Simulation summary

According to DFT-r2SCAN, ordered AlP0.4As0.6 in I-4m2, #119 (at 6 GPa) has an εs of 9.6.
At the MS0 level, BaSrHfPtO6 in Cm, #8 shows a cell volume per atom of 13.3 Å^3/atom.
At the GFN1-xTB (tight binding) level, silicon carbide in Cm, #8 (at 3 GPa) shows a lowest ω_opt(Γ) (< 0 if imaginary) of 200.4 cm⁻¹.
According to PET-OMat-S (machine-learned potential), rock-salt tantalum carbide (+1.6% biaxial strain in the (110) plane) has a strain-induced change in total energy of 10.03 meV per atom and an avg. in-plane stress (+ = tension) of 8.755 GPa.
At the DFT-r2SCAN level, Sb2SO6 in C2/c, #15 (-0.75% biaxial strain in the (010) plane) (remark: without LO-TO splitting) shows a highest Γ-point phonon frequency of 1184 cm⁻¹.
At the r2SCAN+D4 level, CuBiO2 in C2/m, #12 (remark: doubtful: it includes the strain energy of another functional's geometry) shows a ΔHf of -0.92 eV per atom.
At the DFT (LDA) level, hafnon (hafnium silicate) (+1% biaxial strain in the (001) plane) shows a calculated band gap of 5.33 eV. Measurements on unstrained HfSiO4 (amorphous) find a band gap of 6.0 eV.
At the optPBE-vdW level, SrCa2Al in P4mm, #99 shows a ΔHf of -0.12 eV per atom.
According to DFT-HSE06, ordered Mg0.2Cd0.8O in I4/m, #87 (+2% biaxial strain in the (100) plane, other dimensions held) has a calculated band gap of 1.21 eV.
At the HISS level, zinc-blende Sn0.5Ge0.5 (remark: doubtful) shows a calculated band gap of 0.35 eV.
According to DFT-HSE06, rhombohedral KNbO3 in R3m has a calculated band gap of 3.90 eV.
At the DFT-PBEsol level, MgHgS2 in Cm shows a ΔHf of -0.77 eV per atom.
At the DFT-HSE06 level, IrPt3Si8 in Pm-3m, #221 shows a K0 of 185 GPa.
At the SevenNet-l3i5 (machine-learned potential) level, Bi4As2Se3S in Cm, #8 shows a G_VRH of 8.72 GPa, a polycrystalline Young's modulus (Hill) of 22.65 GPa, a highest zone-center phonon frequency of the computed cell of 243.8 cm⁻¹, a ΔH_mix relative to Bi2AsS2 (C2/m) and Bi2AsSe2 (C2/m) of 0.803 meV per atom, a Poisson's ratio (Voigt–Reuss–Hill average) of 0.299 and a longitudinal sound velocity vl (polycrystalline) of 2.066 km/s.
At the DFT-HSE06 level, Ba2AgP in R-3m, #166 shows a K0 of 21 GPa.
At the PET-OMAD-S (machine-learned potential) level, CaTe in P63/mmc shows a lattice thermal conductivity at room temperature, averaged over x, y and z of 6.075 W m-1 K-1, a κL (⊥ c, 300 K) of 3.949 W m-1 K-1, a κL along the c axis at room temperature of 10.33 W m-1 K-1 and an average lattice thermal conductivity of the isotopically pure crystal at room temperature of 6.229 W m-1 K-1.